First-principles data

VNi6Rh2 [C2/m] by r²SCAN -> mean net atomic charge of V from Bader analysis 1.23 e, mean net atomic charge of Ni from Bader analysis -0.04 e, mean net atomic charge of Rh from Bader analysis -0.50 e
AlTaO4 [Pnc2] by HSE -> calculated band gap 5.28 eV